Calculated properties

Calculations on the yttrium cobalt iridium telluride Y7CoIrTe2 (space group Cm) with r2SCAN yield a mean distance from Co to its 7 nearest neighbours of 2.873 Å and a mean distance from Ir to its 7 nearest neighbours of 2.894 Å.